{"compound": "reactant complex (RC) of the silylation RhCl(PF3)2(g) + SiH2Cl2(g) → Rh(SiHCl2)(PF3)2(g) + HCl(g)", "system": "in the singlet electronic state", "method": "r²SCAN-D4//ωB97X-D3(BJ)", "remark": "not checked against measurements", "enthalpy relative to the separated reactants at 298 K [kJ mol⁻¹]": -88.8}
{"compound": "ligand-exchange intermediate for TiF4(g) + Al(CH3)3(g) → Ti(CH3)F3(g) + Al(CH3)2F(g)", "system": "spin multiplicity 1, containing both the breaking and the forming bonds", "method": "PBE0-D3(BJ)//ωB97X-D3(BJ)", "remark": "not checked against measurements", "enthalpy relative to the separated reactants at 298 K [kJ mol⁻¹]": -59.2}
{"compound": "reactant complex of the gas-phase reaction Ru(chd)(CO)2 + Si(NH2)(OSiH3)3 → RuH(NHSi(OSiH3)3)(chd)(CO)2", "system": "singlet; second reactant: a molecular model of an amino group on oxide; surface modeled: silicon oxynitride; chd: 1,3-cyclohexadiene", "method": "ωB97M-V//ωB97X-D3(BJ)", "remark": "not checked against measurements", "enthalpy relative to the separated reactants at 298 K [kJ mol⁻¹]": -131.3}
{"compound": "the reactant complex of the gas-phase reaction Hf(CH3O)(MeCp)2(CH3) + HOSiH2OSiH2OH → Hf(OSiH2OSiH2OH)(CH3O)(MeCp)2 + CH4", "system": "singlet; second reactant: a molecular model of a pair of neighbouring silanols; surface modeled: silica", "method": "PBE0-D3(BJ)//ωB97X-D3(BJ)", "remark": "not checked against measurements", "enthalpy relative to the separated reactants at 298 K [kJ mol⁻¹]": -59.5}
{"compound": "intermediate of the gas-phase reaction Al(CH3CH(CH3)O)(CH3)2 + Si(OH)3(Si(OH)3) → Al(Si(OH)3)(CH3)2 + Si(OH)3(OCH(CH3)2)", "system": "singlet, whose only reacting bonds are the old Al-O and the new Si-O; second reactant: a molecular model of an oxygen vacancy, which is an Si-Si bond; surface modeled: silica", "method": "r²SCAN-D4//ωB97X-D3(BJ)", "remark": "not checked against measurements", "enthalpy relative to the separated reactants at 298 K [kJ mol⁻¹]": -72.9}
{"compound": "reactant complex of the gas-phase ligand exchange Rh(acac)3 + AlH3 → RhH(acac)2 + AlH2(acac)", "system": "singlet; acac: acetylacetonate", "method": "ωB97M-V//ωB97X-D3(BJ)", "remark": "not checked against measurements", "enthalpy relative to the separated reactants at 298 K [kJ mol⁻¹]": -95.7}
{"compound": "the reactant complex of the gas-phase insertion WOCl4 + SiH2 → WO(SiH2Cl)Cl3", "system": "singlet", "method": "PW6B95-D3(BJ)//ωB97X-D3(BJ)", "remark": "not checked against measurements", "enthalpy relative to the separated reactants at 298 K [kJ mol⁻¹]": -98.2}
{"compound": "product complex for the gas-phase ligand-exchange reaction Ni(CH2CHCH2)2 + Si2H6 → NiH(CH2CHCH2) + CH2CHCH2SiH2SiH3", "system": "in the singlet electronic state", "method": "PBE0-D3(BJ)//ωB97X-D3(BJ)", "remark": "not checked against measurements", "enthalpy relative to the separated reactants at 298 K [kJ mol⁻¹]": -21.9}
{"compound": "product complex of the gas-phase ligand exchange AlCl3 + Al(N(CH3)2)3 → Al(N(CH3)2)Cl2 + Al(N(CH3)2)2Cl", "system": "in the singlet electronic state", "method": "PBE0-D3(BJ)//ωB97X-D3(BJ)", "remark": "not checked against measurements", "enthalpy relative to the separated reactants at 298 K [kJ mol⁻¹]": -298.2}
{"compound": "reactant complex for WCl5 + Si(OOH)(OSiH3)3 → W(OOSi(OSiH3)3)Cl4 + HCl in the gas phase", "system": "doublet; second reactant: a molecular model of a hydroperoxide; surface modeled: silica", "method": "PW6B95-D3(BJ)//ωB97X-D3(BJ)", "remark": "not checked against measurements; strong spin-orbit coupling is left out", "enthalpy relative to the separated reactants at 298 K [kJ mol⁻¹]": -88.9}
{"compound": "intermediate in the gas-phase addition of BH3 to RuOF4 to form RuH(BH2O)F4", "system": "spin multiplicity 1, containing both the breaking and the forming bonds", "method": "PW6B95-D3(BJ)//ωB97X-D3(BJ)", "remark": "not checked against measurements; spin-contaminated", "enthalpy relative to the separated reactants at 298 K [kJ mol⁻¹]": -42.1}
{"compound": "intermediate of the gas-phase ligand exchange Mo(N(CH3)2)4 + Al(CH3)2Cl → Mo(N(CH3)2)3Cl + Al(N(CH3)2)(CH3)2", "system": "spin multiplicity 1, containing both the breaking and the forming bonds", "method": "PBE0-D3(BJ)//ωB97X-D3(BJ)", "remark": "not checked against measurements", "enthalpy relative to the separated reactants at 298 K [kJ mol⁻¹]": -121.5}